Calculated properties

With LAK ΔSCF on r2SCAN geometries, we obtain for the O atom (of those within 4 Å) whose 1s level changes most at an O vacancy holding one H (charge -1; with two electrons trapped on metals) in amorphous InGaZnO4 of low density (4.75 g/cm³) (remark: not checked against measurements; a learned potential made the glass; some sites may ionize in a larger cell; some sites aren't minima in HSE06; some sites include a lasting rearrangement of the glass; most sites are probably less stable than at charge +1) an O 1s binding energy shift scatter (1σ, 24 sites) of 0.40 eV.